DFT results

According to DFT-r2SCAN, the (10-10) surface of V3Ru4Si [R-3m] has a surface energy σ of 2.6 J/m^2. According to DFT-HSE06, perovskite CaCrO3 has a magnetic moment per atom of 0.0 Bohr magnetons per atom.